crystal	case	theory	remark	integrated spin density summed over all Al sites [electrons]	integrated spin density summed over all Ge sites [electrons]	integrated spin density summed over all O sites [electrons]	integrated spin density summed over all Zn sites [electrons]
alpha-Al2O3	Ge-Zn pair (Ge_Al–Zn_Al), defect charge -1, electron spin 1/2, point symmetry ~C3	r²SCAN on HSE06 geometries	this charge is never the stable one	0.02	0.41	0.57	0.00